{"compound": "InCu₄Mn", "space_group": "F4̄3m", "method": "DFT-LDA", "magnetic moment [Bohr magnetons per atom]": 0.7}
{"compound": "AgScBa₂O₄", "space_group": "P4/mmm", "method": "TASK", "electron effective mass m* [m_0]": 1.62}
{"compound": "NbK₃O₄", "space_group": "Imm2", "method": "r2SCAN meta-GGA", "calculated density [g/cm³]": 2.525, "mean nearest-neighbour distance [Å]": 2.099, "lattice parameter a [Å]": 6.308, "cell parameter along the b axis [Å]": 8.489, "cell parameter along the c axis [Å]": 6.736, "average K-site bond length (first coordination sphere) [Å]": 2.660}
{"compound": "ZrNH", "space_group": "F4̄3m", "method": "DFT (PBEsol)", "bulk modulus K [GPa]": 204}
{"compound": "AlIn₅As₃P₃", "space_group": "P3m1", "method": "vdW-DF3-opt2", "cell volume per atom [Å³ per atom]": 26}
{"compound": "Al₅Ru", "space_group": "I4/mcm", "method": "SevenNet-l3i5 (machine-learned potential)", "bulk modulus K [GPa]": 105}
{"compound": "LiNaLa₂Sr₂S₂Se₄", "space_group": "Amm2", "method": "DFT (PBEsol)", "reciprocal of the direction-averaged inverse hole effective mass [m_0]": 0.801, "G_Hill [GPa]": 18.26, "VRH Young's modulus [GPa]": 48.09, "Γ-point frequency of the computational cell's topmost phonon branch [cm-1]": 414.4, "Poisson's ratio νH in the Hill approximation": 0.317, "longitudinal sound speed in the polycrystalline material [km s⁻¹]": 3.834}
{"compound": "CdZnSr₄P₂As₂", "space_group": "Pm", "method": "DFT-LDA", "remark": "doubtful: it includes the strain energy of another functional's geometry", "ΔE_mix vs. P21/m Sr₂ZnPAs and P21/m Sr₂CdPAs [meV per atom]": 21.81}